First-principles data

formula	space group	system	method	remark	result
gaseous Si(NMe2)3(OH)	-	name: tris(dimethylamino)(hydroxy)silane	binary-encounter-Bethe (BEB) theory on G0W0 levels//ωB97X-D3(BJ)	not checked against measurements	electron energy at the ionization cross section maximum 74 eV
beta-trisilicon tetranitride	P63/m	cadmium substitutional on silicon (Cd_Si), charge 0, spin 1, about Cs symmetry, nucleus: N with 2 Si at 1.71 Å and 1 Cd at 2.13 Å, 3.22 Å from the atom with the most spin	r²SCAN on HSE06 geometries	-	e²Qq/h (¹⁴N) 3.28 MHz; spin density integrated over the atom's Voronoi cell 0.537 electrons
OH adsorbed on Si(111), with one OH on each top Si atom	-	non-dissociative adsorption, θ = 0.87 nm⁻²	r²SCAN+rVV10	an idealized termination; a bond of the surface opens; some Bader basins are ill defined	Bader net charge on the adsorbed molecule or its fragments -0.83 e
reaction Ni(tmeda)Cl2(g) + 11 AlH(CH3)2(g) → NiAl3(s) + 6 Al(CH3)3(g) + 2 Al(CH3)2Cl(g) + tmeda(g) + 11/2 H2(g)	-	tmeda: tetramethylethylenediamine	rev-vdW-DF2	this method missed its lab check, putting depositions too far uphill	electronic reaction energy ΔEr -8.37 eV; ΔG_rxn (200 °C, each gas at 1 bar) -8.89 eV; ΔG_rxn (300 °C, each gas at 1 bar) -9.03 eV; ΔG_rxn (400 °C, each gas at 1 bar) -9.16 eV